DFT-PBE predicts that L12 TiCo3 has a density of states within about 0.2 eV of the Fermi level of 1.130 states/eV per atom, a mean Fermi velocity of 2.449 10⁵ m/s and a largest spin moment on one atom of 1.067 μB. DFT-r2SCAN gives fcc Cu a density of states within about 0.2 eV of the Fermi level of 0.283 states/eV per atom, a mean Fermi velocity of 11.53 10⁵ m/s, a shear modulus (Hill average) of 57.02 GPa, a Young's modulus (Hill average) of 152.9 GPa, an elastic constant C11 of 198.0 GPa and an elastic constant C12 of 141.8 GPa. Measurements on it find a shear modulus of 46 GPa (298 K, annealed), a Young's modulus of 120 GPa (hard drawn), a C11 of 176.2 GPa (0 K, adiabatic) and a C12 of 121.4 GPa (A1, single crystal, 298 K, adiabatic). DFT-PBE predicts that rock-salt ScN [Fm-3m] has a density of states within about 0.2 eV of the Fermi level of 0.021 states/eV per atom, a shear modulus (Hill average) of 155.8 GPa, a Young's modulus (Hill average) of 370.9 GPa, an elastic constant C11 of 389.4 GPa, an elastic constant C12 of 105.0 GPa and an elastic constant C44 of 165.5 GPa. DFT-r2SCAN predicts that rhombohedral ReSTe [R3m] (at 2 GPa) has a density of states within about 0.2 eV of the Fermi level of 0.689 states/eV per atom and a mean Fermi velocity of 3.516 10⁵ m/s. SCAN predicts that KCu3MnS4 [P-43m] has a density of states within about 0.2 eV of the Fermi level of 0.578 states/eV per atom, a spin polarisation near the Fermi level of 100 % and a largest spin moment on one atom of 2.996 μB. AM05 gives delta-WN (-2.25% biaxial strain in the (0001) plane, other dimensions held) a density of states within about 0.2 eV of the Fermi level of 0.468 states/eV per atom, a mean Fermi velocity of 7.694 10⁵ m/s, an energy relative to the unstrained cell of 31.59 meV/atom and a mean in-plane stress, positive in tension of -22.57 GPa. DFT-PBE gives trigonal Ti2InS3 [P-3m1] (on the lattice of Zr2InS3) a density of states within about 0.2 eV of the Fermi level of 0.673 states/eV per atom. DFT-PBEsol gives orthorhombic CrMnO4 [Cmmm] (-2.25% uniaxial strain along [100], other dimensions held) a density of states within about 0.2 eV of the Fermi level of 0.348 states/eV per atom, a spin polarisation near the Fermi level of -62.69 %, a largest spin moment on one atom of 2.096 μB, an energy relative to the unstrained cell of 8.269 meV/atom and a uniaxial stress, positive in tension of -13.06 GPa. DFT-PBEsol predicts that orthorhombic Fe6CoPd [Amm2] (+2.25% shear strain between [100] and [010]) has a density of states within about 0.2 eV of the Fermi level of 0.768 states/eV per atom, a spin polarisation near the Fermi level of -53.11 %, a largest spin moment on one atom of 2.711 μB, an energy relative to the unstrained cell of 2.435 meV/atom and a shear stress of 2.984 GPa. DFT-PBEsol predicts that tetragonal SrZn2Ge2 [I4/mmm] (at 0.5 GPa) has a density of states within about 0.2 eV of the Fermi level of 0.236 states/eV per atom. PBE+D3 gives LiBe2Ge2 [P4/nmm] (remark: doubtful) a density of states within about 0.2 eV of the Fermi level of 0.212 states/eV per atom. DFT-r2SCAN predicts that rhombohedral In4GaSb5 [R3m] (remark: doubtful) has a density of states within about 0.2 eV of the Fermi level of 0.021 states/eV per atom. DFT-PBEsol gives AuCu3-type YSn3 [Pm-3m] a density of states within about 0.2 eV of the Fermi level of 0.557 states/eV per atom. DFT-PBEsol predicts that orthorhombic FeCoPtNi [Pmm2] (+1.6% uniaxial strain along [010], other dimensions held) has a density of states within about 0.2 eV of the Fermi level of 1.024 states/eV per atom, a mean Fermi velocity of 2.751 10⁵ m/s, a spin polarisation near the Fermi level of -62.22 %, a largest spin moment on one atom of 2.773 μB and a uniaxial stress, positive in tension of 4.306 GPa. DFT-r2SCAN predicts that fluorite-type PtAl2 [Fm-3m] has a density of states within about 0.2 eV of the Fermi level of 0.373 states/eV per atom, a mean Fermi velocity of 10.42 10⁵ m/s, a shear modulus (Hill average) of 44.60 GPa, a Young's modulus (Hill average) of 121.1 GPa, an elastic constant C11 of 191.5 GPa and an elastic constant C12 of 117.2 GPa. DFT (LDA) gives tetragonal Ni3Ag3Sn2 [P-4m2] a density of states within about 0.2 eV of the Fermi level of 0.504 states/eV per atom. DFT-PBEsol gives Au [Fm-3m] (at 7.5 GPa) a density of states within about 0.2 eV of the Fermi level of 0.277 states/eV per atom, a mean Fermi velocity of 13.53 10⁵ m/s and a melting point of 1524 K. When Au (cubic, Fm-3m) at ambient pressure is measured, the melting point is 1064.4 °C. SCAN predicts that orthorhombic AuTe2I [Pmma] (+3% biaxial strain in the (010) plane) (remark: doubtful) has a density of states within about 0.2 eV of the Fermi level of 0.126 states/eV per atom. DFT-PBE predicts that Ti2CoCu [P4/mmm] has a density of states within about 0.2 eV of the Fermi level of 1.327 states/eV per atom and a mean Fermi velocity of 2.384 10⁵ m/s. WC predicts that tetragonal RuNi [P4/mmm] (+4.5% shear strain between [001] and [100]) has a density of states within about 0.2 eV of the Fermi level of 1.380 states/eV per atom, a mean Fermi velocity of 3.678 10⁵ m/s, an energy relative to the unstrained cell of 14.52 meV/atom and a shear stress of 8.599 GPa. DFT-r2SCAN gives monoclinic NiAgCu2 [P2/m] a density of states within about 0.2 eV of the Fermi level of 0.506 states/eV per atom and a mean Fermi velocity of 5.079 10⁵ m/s. DFT-PBEsol predicts that a sheet of Ge2Sb2S5 (on the lattice of Ge2Al2S5) has a density of states within about 0.2 eV of the Fermi level of 0.100 states/eV per atom. DFT-PBE gives TiCuInAl [P4mm] (on the lattice of MnCuInAl) a density of states within about 0.2 eV of the Fermi level of 0.564 states/eV per atom and a mean Fermi velocity of 3.324 10⁵ m/s. r²SCAN+rVV10 gives B2 MgSc [Pm-3m] a density of states within about 0.2 eV of the Fermi level of 1.064 states/eV per atom and a mean Fermi velocity of 3.622 10⁵ m/s.